DFT results

1. substrate-free ZrO2 film with a thickness of 7 cation layers, cut parallel to the (110) plane of the polar Pca21 crystal, polar axis: c, adsorbates: none: one-shot HSE06 on r2SCAN+rVV10 orbitals and geometries (remark: not checked against measurements; the k-mesh can miss a band edge) depth of the bulk conduction band minimum below the higher of the two surface vacuum levels 1.39 eV, χ (bulk CBM, lower-E_vac side) 1.24 eV